Computed values

Calculations on La2Al2Se3S (Pm) with DFT-r2SCAN (remark: doubtful: the cell and its end members may not have kept one structure) yield an energy of mixing from LaAlSe2 and LaAlS2 in the P21/m structure of 13.04 meV/atom.